Computed values

We ran r2SCAN on V4ZnAlN2 (P-6m2) and found that its number of 2p electrons per nitrogen atom in filled states is 4.1 and its barycentre of the filled part of the N 2p band referenced to the Fermi energy is -6.45 eV.
When Tb3FeB7 (Cmcm) is calculated with r2SCAN, the number of 5d electrons per terbium atom in filled states is 2.1, the barycentre of the filled part of the Tb 5d band referenced to the Fermi energy is -3.31 eV, the number of 3d electrons per iron atom in filled states is 6.7, the barycentre of the filled part of the Fe 3d band referenced to the Fermi energy is -2.11 eV, the number of 2p electrons per boron atom in filled states is 2.4 and the barycentre of the filled part of the B 2p band referenced to the Fermi energy is -3.90 eV.